elementary step SiH2I2* → SiH2I* + I* on RuSi(110) (CsCl structure, Ru/Si termination) precovered with 5.1 I nm⁻², surface cell area 0.97 nm²
functional: rev-vdW-DF2
remark: not checked against measurements
reaction energy at infinite separation of the adsorbed species: -0.40 eV

one adsorbed Mn atom on a (0001)-oriented Ru substrate compressed by 3% along both in-plane directions
functional: transition-state theory on r2SCAN+rVV10
remark: not checked against measurements
single-path hopping rate in the most favourable direction at 25 °C: 2.1e+10 s⁻¹
single-path hopping rate in the most favourable direction at 100 °C: 5.3e+10 s⁻¹

intact Si-O bond near the HfSiO4/Si interface on the (001) face, 0.1 Å into the Si from interface 1, the upper (001) face of Si against HfSiO4, total charge 0, reaction: Si-O + HF → Si-F + H-O
functional: DFT-HSE06
remark: one path at one site in one model; an end point may not be fully relaxed; more than one step, with one saddle converged; not checked against measurements
forward energy barrier: 1.65 eV
ETS − EFS: 0.09 eV

interstitial O near the interface of orthorhombic HfO2(100) on amorphous SiO2, 0.1 Å into the orthorhombic HfO2 from interface 1, bonded to 4 Hf at charge +1, bonded to 3 Hf at charge -2
functional: TASK
remark: one site in one model; the defect moves or rebonds away from this site; its depth differs with its charge; the same calculation in HSE06 missed its lab check
effective U for charge state 0: 1.91 eV
effective U for charge state -1: -1.43 eV